Calculated properties

rev-vdW-DF2//r2SCAN+rVV10 run on methylated amorphous SiO₂ with 2.8 Si-CH₃/nm² and 1.4 OH/nm² (model of SiOCH), reaction Ru(tmm)(CO)3 → Ru(tmm)(CO)2* + CO (Ru(tmm)(CO)3 = tricarbonyl(trimethylenemethane)ruthenium) at a full inhibitor layer of 1,3-dimethylimidazol-2-ylidene (bound by IMe + H* → C5H9N2*; 0.7 per nm²), 1.45 nm² periodic slab model (remark: not checked against measurements; one patch of a glass that a learned potential made; the slab may have a lower form) finished: reaction energy before product desorption, relative to the separated reactants = 0.85 eV, E(separated products) − E(separated reactants) = 1.03 eV
optB88-vdW//rev-vdW-DF2 run on Langmuir–Hinshelwood step AlH₃Cl* + MoOCl₃* → MoHOCl₃* + AlH₂Cl* on Mo(110) (remark: this method puts whole depositions too far uphill; a bond is so stretched that an adsorbate may be little more than its pieces) finished: reaction energy with each species adsorbed separately = 0.03 eV
RPBE//rev-vdW-DF2 run on splitting of surface-bound HCN into surface-bound CN and one hydrogen adatom on the molybdenum/silicon-terminated (110) face of tetragonal MoSi₂ (remark: not checked against measurements) finished: reaction energy with each species adsorbed separately = 0.99 eV
rev-vdW-DF2 run on the reaction CH3OH* → CH3O* + H* on Si-terminated NiSi2(111) (remark: not checked against measurements) finished: reaction energy with each species adsorbed separately = -1.12 eV
r2SCAN+rVV10//rev-vdW-DF2 run on step c-[CH(SiI₂)CHCHCHCH](ad) → c-[CH(SiI)CHCHCHCH](ad) + I(ad) on the Si-terminated (011) facet of MnP-structured RhSi (b < a < c) (remark: not checked against measurements) finished: reaction energy with each species adsorbed separately = 0.16 eV
rev-vdW-DF2 run on dissociation of adsorbed cyclo[CCCH₂CH₂CCHCH₂CH] into cyclo[CCCH₂CH₂CCCH₂CH]* and H* on Rh(211) (remark: not checked against measurements) finished: reaction energy with each species adsorbed separately = -0.66 eV
optB88-vdW//rev-vdW-DF2 run on HF* dissociation to F* and H* on the Si-terminated Mo₅Si₃(110) surface (remark: not checked against measurements) finished: reaction energy with each species adsorbed separately = -1.52 eV
r2SCAN+rVV10//rev-vdW-DF2 run on dissociation of adsorbed CH₃NCH₂ into CH₃NCH* and H* on Si-terminated C54 TiSi₂(111) (remark: not checked against measurements) finished: reaction energy with each species adsorbed separately = 0.23 eV